Formula  Symmetry  System  Theory  Remark  Result  experiment
Sb3 Y5  P6_3/mcm  neutral Y vacancy defect (Vac_{Y}) (15-fold site), cell size N_atoms = 32  r²SCAN  -  density of electronic states g(E) within roughly 0.4 eV on either side of the Fermi level 0.753 states/eV per atom  -
Co1 Sc2 Si2(100) slab  P4/mbm  12.2 Å thick layer  r²SCAN  -  E_surf 1.84 J m-2  -
F6 Hf1 Mn1  Fm-3m  neutral Hf-on-Mn antisite defect (Hf_{Mn}), cell size N_atoms = 32  HSE  -  net spin magnetisation per cell 17 μ_B; highest spin moment of any atom 4.664 μ_B  -
ordered Zr0.5Ti0.5Pd7  P4/mmm  neutral Pd vacancy defect (Vac_{Pd}) (site 4 of 5), cell size N_atoms = 32  r²SCAN  -  density of electronic states g(E) within roughly 0.4 eV on either side of the Fermi level 0.851 states/eV per atom  -
Nb1 Si1 Ta1  Fmmm  Zr replacing Ta (Zr_{Ta}), 1 of 12 replaced  PET-MAD-S 1.6 (machine-learned potential)  -  ΔE_sub -0.14 eV  -
In1 Pt1 Zr1(110) slab  F-43m  9.0 Å thick layer  PET-OMat-S (machine-learned potential)  -  E_surf 1.26 J m-2  -
YbPd2Si  Pnma  -  HISS  -  density of electronic states g(E) within roughly 0.4 eV on either side of the Fermi level 0.314 states/eV per atom  -
Co1 Cs2 O4 Si1  Cmc2_1  Al replacing Si (Al_{Si}), 1 of 4 replaced  r²SCAN  -  net spin magnetisation per cell 13 μ_B; highest spin moment of any atom 2.657 μ_B  -
Ta3WTi2C6  P-1  neutral Ta-on-Ti antisite, 24-atom cell  GGA-PBEsol  -  density of electronic states g(E) within roughly 0.4 eV on either side of the Fermi level 0.305 states/eV per atom  -
Mg2Pt9Ag  P4/mmm  Sn substituting for Mg, 1 in 8  SevenNet-l3i5 (machine-learned potential)  -  ΔE_sub 0.65 eV  -
N3 Ta2 V1  P-6m2  -  r²SCAN  -  length of lattice vector a 2.889 Å; c 8.414 Å  -
Ag2 Cu1  P4/mmm  neutral N interstitial (N_{i}), 24-atom host supercell, Ag-rich regime  r²SCAN  -  defect formation energy 1.79 eV  -
Ag3 Cu1 In1  Pnma  -  r²SCAN  -  mean atomic volume 17.0 Å^3/atom  -
zinc blende GaN  F-43m  Bi replacing Ga (Bi_{Ga}), 1 of 27 replaced  GGA-PBEsol  -  calculated maximum gap around the Fermi energy 0.899 eV; calculated occupied-unoccupied gap 0.233 eV  undoped GaN (zincblende, F-43m): band gap = 3.24 eV (300 K, direct)
MnP-type IrSi  Pnma  (010) surface, 9.7 Å film  GGA-PBEsol  -  density of electronic states g(E) within roughly 0.2 eV on either side of the Fermi level 0.511 states/eV per atom  -
Fe1 Ge1 Sc1  P4/nmm  Pt replacing Fe (Pt_{Fe}), 1 of 8 replaced  HSE  doubtful: it includes the strain energy of another functional's geometry  ΔE_sub -1.14 eV  -